Compound; Symmetry; Method; Result
Zn2Rh6B; Fm-3m; r2SCAN; "occupation n_4d per Rh atom 8.3; centre of gravity of the occupied Rh 4d states with respect to the Fermi energy -2.64 eV; occupation n_3d per Zn atom 10; centre of gravity of the occupied Zn 3d states with respect to the Fermi energy -6.90 eV; occupation n_2p per B atom 2.3; centre of gravity of the occupied B 2p states with respect to the Fermi energy -5.15 eV"
ThNaCsI6; P-31c; r²SCAN+rVV10; "mean Cs Bader volume 41.5 Å3; mean Na Bader volume 10.2 Å3; mean Th Bader volume 23.2 Å3; mean I Bader volume 58.1 Å3"
SnInPd4Mn2; R-3m; r2SCAN; "Mn local moment 4.21 Bohr magnetons; Sn local moment -0.04 Bohr magnetons"
Np2Tl5Cl12; P1; r²SCAN+U; "shortest Np–Cl bond length 2.54 Å; shortest Tl–Cl bond length 2.92 Å"